DFT results

Crystal; Space group; System; Method; Remark; Result
NiAl2O4; I41/amd; -; r²SCAN; doubtful: the run may have ended in a false, metastable or unconverged electronic or spin state; average DOS within approximately ±0.4 eV of the Fermi level 0.328 states/eV per atom
VNi2Zn; P4/mmm, #123; -; GGA-PBEsol; -; average DOS within approximately ±0.4 eV of the Fermi level 0.704 states/eV per atom
titanium nickelide (TiNi); Cmcm, #63; -; r²SCAN; -; average DOS within approximately ±0.4 eV of the Fermi level 0.808 states/eV per atom
Hf4InSn; P4/mcc, #124; -; r²SCAN; -; average DOS within approximately ±0.4 eV of the Fermi level 0.664 states/eV per atom
Co2Ni2InSb; P-6m2, #187; V_{In}^× defect, 36-atom simulation cell; TM; not the ground state; "average DOS within approximately ±0.4 eV of the Fermi level 0.854 states/eV per atom; spin polarisation near the Fermi level -41.57 %; max. atomic spin moment m_s 1.371 μB"
PdPtAg7; P-6, #174; -; vdW-DF3-opt1; -; average DOS within approximately ±0.4 eV of the Fermi level 0.348 states/eV per atom
Ag2CuSiS4; I-4, #82; -; MS-PBEl; -; average DOS within approximately ±0.4 eV of the Fermi level 0.548 states/eV per atom
Hf3Zr3VBi2; P31m, #157; -; r²SCAN; -; average DOS within approximately ±0.4 eV of the Fermi level 0.756 states/eV per atom
SrYMg4Pt2; Pm, #6; -; r2SCAN+SOC; -; average DOS within approximately ±0.4 eV of the Fermi level 0.522 states/eV per atom
Rh7Sn; Fm-3m, #225; In_{Sn} defect, 1/4 substitution; GGA-PBEsol; -; average DOS within approximately ±0.4 eV of the Fermi level 1.091 states/eV per atom
palladium ditelluride (PdTe2); P-3m1, #164; Cu_{Pd} defect, 1/9 substitution; r²SCAN; -; average DOS within approximately ±0.4 eV of the Fermi level 0.467 states/eV per atom
Hf3Te2; I4/mmm; V substituting for Hf (10-fold site), 1 in 15; rVV10; -; average DOS within approximately ±0.4 eV of the Fermi level 0.629 states/eV per atom